DFT results

| crystal | system | theory | remark | IR intensity gain per cell, expressed as a single line of equal peak height [km/mol] |
|---|---|---|---|---|
| hydroxylated alpha-Al2O3 (0001) carrying 15.3 × 10¹⁴ bridging OH/cm² | gain peak (mostly the antisymmetric deformation of CH3 bonded to C) in the infrared difference spectrum (after less before, reacting groups only, field normal to the surface, 20 cm-1 line width) of the step O-H* + Si(nPr)Cl3 → O-Si(nPr)Cl2* + HCl, cell area 1.4 nm² | r²SCAN+rVV10 | not checked against measurements; the product may have lower forms | 8.3 |
| low-cristobalite SiO2(101) (single-silanol coverage: 4.9 nm⁻²) | gain peak (mostly the antisymmetric C-H stretch of CH3 bonded to Hf) in the infrared difference spectrum (after less before, reacting groups only, field normal to the surface, 20 cm-1 line width) of the step O-H* + Hf(MeCp)2Me(OMe) → O-Hf(MeCp)2Me* + MeOH, cell area 1.6 nm² | r²SCAN+rVV10 | not checked against measurements; the product may have lower forms | 12 |